At the r²SCAN level, PdCu3Al4 (P4/mmm) shows an interband ε2 (0.5 eV) of 52, an interband ε2 (0.75 eV) of 56, an interband ε2 (1 eV) of 40, an interband ε2 (1.25 eV) of 36, an interband ε2 (1.5 eV) of 39 and an interband ε2 (2 eV) of 30.

According to r²SCAN, Y2LaLi3Se6 (C2/m, No. 12) has a volume of 24.2 Å³/atom.